Sr2La2O5 (Cmce), electron transport by HSE06 + SOC => (PF/τ)_max (300 K) 6.1 ×10¹⁰ W/(m K² s), (PF/τ)_max (600 K) 15 ×10¹⁰ W/(m K² s), (PF/τ)_max (900 K) 23 ×10¹⁰ W/(m K² s)
RuAsTe (P21/c), mobile holes (h⁺) by r2SCAN + SOC (remark: The undoped crystal's own electrons and holes change the coefficient by 10 μV/K or more up to 10¹⁹ per cm³ at 900 K, and the second set's often at heavier doping and lower temperature too. Those values hang on the gap, and on giving electrons and holes the same relaxation time. r2SCAN usually makes a gap too narrow. HSE06 gives these bands a gap of 1.60 eV) => (PF/τ)_max (300 K) 25 ×10¹⁰ W/(m K² s), (PF/τ)_max (600 K) 45 ×10¹⁰ W/(m K² s), (PF/τ)_max (900 K) 49 ×10¹⁰ W/(m K² s)
Y3AsO7 (Cmcm), electrons by HSE06 + SOC => (PF/τ)_max (300 K) 3.3 ×10¹⁰ W/(m K² s), (PF/τ)_max (600 K) 9.0 ×10¹⁰ W/(m K² s), (PF/τ)_max (900 K) 16 ×10¹⁰ W/(m K² s)
Na2O2 (P-62m), holes by r2SCAN + SOC => (PF/τ)_max (300 K) 15 ×10¹⁰ W/(m K² s), (PF/τ)_max (600 K) 30 ×10¹⁰ W/(m K² s), (PF/τ)_max (900 K) 38 ×10¹⁰ W/(m K² s)
fergusonite lutetium niobate (C2/c), mobile holes (h⁺) by r2SCAN + SOC => (PF/τ)_max (300 K) 9.5 ×10¹⁰ W/(m K² s), (PF/τ)_max (600 K) 22 ×10¹⁰ W/(m K² s), (PF/τ)_max (900 K) 25 ×10¹⁰ W/(m K² s)
BiGa3(BO3)4 (R32), mobile holes (h⁺) by HSE06 + SOC => (PF/τ)_max (300 K) 10 ×10¹⁰ W/(m K² s), (PF/τ)_max (600 K) 21 ×10¹⁰ W/(m K² s), (PF/τ)_max (900 K) 28 ×10¹⁰ W/(m K² s)
Ba2TiSnO6 (Fm-3m), mobile holes (h⁺) by HSE06 + SOC => (PF/τ)_max (300 K) 35 ×10¹⁰ W/(m K² s), (PF/τ)_max (600 K) 64 ×10¹⁰ W/(m K² s), (PF/τ)_max (900 K) 84 ×10¹⁰ W/(m K² s)
Ba2LaTaO6 (P21/c), electron transport by r2SCAN + SOC => (PF/τ)_max (300 K) 16 ×10¹⁰ W/(m K² s), (PF/τ)_max (600 K) 46 ×10¹⁰ W/(m K² s), (PF/τ)_max (900 K) 72 ×10¹⁰ W/(m K² s)
Ag2ZnGeS4 (Pmn21), electrons by r2SCAN + SOC => (PF/τ)_max (900 K, abs(S) ≥ 100 μV/K) 8.5 ×10¹⁰ W/(m K² s)
BaAgAuGeSe4 (C2), electron transport by r2SCAN + SOC (remark: The undoped crystal's own electrons and holes change the coefficient by 10 μV/K or more up to 10¹⁸ per cm³ at 600 K and up to 10¹⁹ at 900 K, and the second set's often at heavier doping and lower temperature too. Those values hang on the gap, and on giving electrons and holes the same relaxation time. r2SCAN usually makes a gap too narrow. HSE06 gives these bands a gap of 0.81 eV) => (PF/τ)_max (300 K, abs(S) ≥ 100 μV/K) 3.2 ×10¹⁰ W/(m K² s), (PF/τ)_max (600 K, abs(S) ≥ 100 μV/K) 14 ×10¹⁰ W/(m K² s)
ordered ZnSn0.5Ge0.5P2 (I-4), electron transport by r2SCAN + SOC => (PF/τ)_max (300 K) 22 ×10¹⁰ W/(m K² s), (PF/τ)_max (600 K) 70 ×10¹⁰ W/(m K² s), (PF/τ)_max (900 K) 120 ×10¹⁰ W/(m K² s)
2H-MoTe2 (P63/mmc), electrons by r2SCAN + SOC (remark: The undoped crystal's own electrons and holes change the coefficient by 10 μV/K or more up to 10¹⁹ per cm³ at 900 K, and the second set's often at heavier doping and lower temperature too. Those values hang on the gap, and on giving electrons and holes the same relaxation time. r2SCAN usually makes a gap too narrow. HSE06 gives these bands a gap of 1.15 eV) => (PF/τ)_max (300 K) 26 ×10¹⁰ W/(m K² s), (PF/τ)_max (600 K) 60 ×10¹⁰ W/(m K² s), (PF/τ)_max (900 K) 80 ×10¹⁰ W/(m K² s)
CaAl2Si2-type BaCd2As2 (P-3m1), holes by HSE06 + SOC => (PF/τ)_max (300 K) 6.2 ×10¹⁰ W/(m K² s), (PF/τ)_max (600 K) 23 ×10¹⁰ W/(m K² s), (PF/τ)_max (900 K) 45 ×10¹⁰ W/(m K² s)
BaAs3 (C2/m), electron transport by r2SCAN + SOC (remark: The undoped crystal's own electrons and holes change the coefficient by 10 μV/K or more up to 10²⁰ per cm³ at 300 K, up to 10²⁰ at 600 K and up to 10²⁰ at 900 K, and the second set's often at heavier doping and lower temperature too. Those values, of which some even have their sign reversed, hang on the overlap, and on giving electrons and holes the same relaxation time. r2SCAN can close a real gap) => (PF/τ)_max (300 K) 9.0 ×10¹⁰ W/(m K² s), (PF/τ)_max (600 K) 28 ×10¹⁰ W/(m K² s), (PF/τ)_max (900 K) 48 ×10¹⁰ W/(m K² s)
Ba(AsF6)F (P-1), mobile holes (h⁺) by r2SCAN + SOC => (PF/τ)_max (300 K) 12 ×10¹⁰ W/(m K² s), (PF/τ)_max (600 K) 14 ×10¹⁰ W/(m K² s), (PF/τ)_max (900 K) 15 ×10¹⁰ W/(m K² s)
Ag2HgGeSe2S2 (Fmm2), electron transport by r2SCAN + SOC (remark: The undoped crystal's own electrons and holes change the coefficient by 10 μV/K or more up to 10¹⁸ per cm³ at 600 K and up to 10¹⁹ at 900 K, and the second set's often at heavier doping and lower temperature too. Those values hang on the gap, and on giving electrons and holes the same relaxation time. r2SCAN usually makes a gap too narrow. HSE06 gives these bands a gap of 0.82 eV) => (PF/τ)_max (300 K) 0.94 ×10¹⁰ W/(m K² s), (PF/τ)_max (600 K) 3.0 ×10¹⁰ W/(m K² s), (PF/τ)_max (900 K) 7.9 ×10¹⁰ W/(m K² s)